Within r2SCAN+DMFT at 600 K, high-pressure orthorhombic WO₂ (double counting: following, kelvin: 600) is found to have a magnetic ions' share of the states at the poorer edge of the gap by DMFT, taken as 0 if there is no gap or a wide band sets it of 0.00 %.

the barium niobium oxide Ba₂Nb₃O₉ [#164] (double counting: following, kelvin: 600) was studied in r2SCAN+DMFT at 600 K, where its magnetic ions' share of the states at the poorer edge of the gap by DMFT, taken as 0 if there is no gap or a wide band sets it equals 0.00 %.

Within r2SCAN+DMFT at 600 K, the copper beryllium oxide CuBeO₂ [#131] (double counting: following, kelvin: 600) is found to have a magnetic ions' share of the states at the poorer edge of the gap by DMFT, taken as 0 if there is no gap or a wide band sets it of 46 %.

Within r2SCAN+DMFT at 600 K with a fixed double counting, the Ca-Ti-Nb-In compound CaTi₂NbIn₂ [#123] (double counting: fixed, kelvin: 600) is found to have a magnetic ions' share of the states at the poorer edge of the gap by DMFT, taken as 0 if there is no gap or a wide band sets it of 0.00 %.

Within r2SCAN+DMFT at 600 K with a fixed double counting, IrPdPt [P4/nmm] (double counting: fixed, kelvin: 600) is found to have a magnetic ions' share of the states at the poorer edge of the gap by DMFT, taken as 0 if there is no gap or a wide band sets it of 0.00 %.

Mg4NiO5 [C2/m] (double counting: following, kelvin: 600) was studied in r2SCAN+DMFT at 600 K, where its magnetic ions' share of the states at the poorer edge of the gap by DMFT, taken as 0 if there is no gap or a wide band sets it equals 60 %.

RbMnP [P4/nmm] (double counting: following, kelvin: 600) was studied in PBEsol+DMFT at 600 K, where its magnetic ions' share of the states at the poorer edge of the gap by DMFT, taken as 0 if there is no gap or a wide band sets it equals 0.00 %.

Within r2SCAN+DMFT at 600 K, AgCl2 [I41/amd] (double counting: following, kelvin: 600) is found to have a magnetic ions' share of the states at the poorer edge of the gap by DMFT, taken as 0 if there is no gap or a wide band sets it of 0.00 %.